First-principles data

- hydroxylated (0001) surface of wurtzite ZnO with 5.6 bridging OH groups per nm², surface Zn atom (bonded to 4 O; 1.3 Å below the adsorbate-free surface's top heavy atom; Zn-O 1.96 to 2.02 Å; one of 2 alike) beside the adsorbed product of the step O-H* + O-GaMe2* → (O)2GaMe* + CH4 (earlier: GaMe3 binds at O-H and loses Me as CH4), coverage 0.92 per nm²: r2SCAN ΔSCF on r2SCAN+rVV10 geometries (remark: its lab check passed, but had no case like this; the slab has an unscreened polarization field; the product may have lower forms) final-state contribution to the Zn 2p3/2 core-level shift relative to the substrate peak 0.16 eV